{"formula": "amorphous 1:4:1 indium-gallium-zinc oxide", "case": "Ga atom (bonded to 4 O; 3.32 Å from the defect) at an O vacancy (charge 0; the missing O was bonded to 1 In, 1 Ga and 1 Zn; nearest metals Ga at 1.5 Å, In at 1.6 Å, Zn at 2.2 Å, Ga at 3.3 Å and Ga at 3.6 Å)", "xc": "r2SCAN", "remark": "not checked against measurements; a learned potential made the glass; with the core hole its sign may differ", "initial-state Ga 1s core-level binding energy shift relative to the Ga average in the defect-free film [eV]": -0.18, "initial-state Ga 1s core-level binding energy shift relative to the same atom in the defect-free structure [eV]": 0.08}
{"formula": "SrZrO3 (perovskite, 8 f.u.) with 1 Y-for-Zr and 1 Ta-for-Zr substitutions", "case": "stress-free P-1 cell, most stable atomic arrangement found", "xc": "r²SCAN+rVV10", "remark": "not checked against measurements", "Zr-site ECoN": 6, "maximum Zr displacement from the ideal position [Å]": 0.00, "average Ta–ligand bond length [Å]": 2.000, "shortest Ta–X bond (X = any bonded atom) [Å]": 1.961, "Ta-site ECoN": 6, "maximum Ta displacement from the ideal position [Å]": 0.00}